Computed values

According to GGA-PBEsol, a neutral O interstitial in Ta3Pt (Pm-3n) (32-atom cell) has an electronic DOS in a window of about ±0.4 eV centered on the Fermi energy of 0.856 states/eV per atom.